First-principles data

bare Ni(111) substrate, ordered monolayer of the amine C4H11N (R-NH2 → RNH2*, R = butyl) | optB88-vdW on rev-vdW-DF2 geometries (remark: not checked against measurements; a small difference, which magnifies errors) | incremental reaction energy per added molecule (3.85 → 4.81 nm⁻², negative if exothermic) -1.3 eV | incremental reaction energy per added molecule (4.81 → 5.50 nm⁻², negative if exothermic) -0.6 eV